1. SiO2 in C2, neutral O vacancy (site 2 of 5), 36-atom cell: PBEsol average outward displacement of the defect's nearest neighbors -0.209 Å, max. displacement of host atoms 0.215 Å
2. In4AlP3Sb2 in Cm, neutral P vacancy (site 2 of 3), 30-atom cell: PBEsol average outward displacement of the defect's nearest neighbors -0.421 Å, max. displacement of host atoms 0.651 Å